Simulation summary

bare (110) face of tungsten, bis(cyclopentadienyl)dimethylhafnium adsorbed, A = 1.13 nm² per cell / r2SCAN+rVV10 (remark: the adsorbed molecule has a nearly broken bond) / d<sub>min</sub>(Hf_molecule–W_surface) 2.83 Å / d<sub>min</sub>(C_molecule–W_surface) 2.25 Å / Δd<sub>max</sub>(Hf–C)/d<sub>0</sub> upon adsorption 99 % / q<sub>Bader</sub> of the adsorbed molecule -1.63 e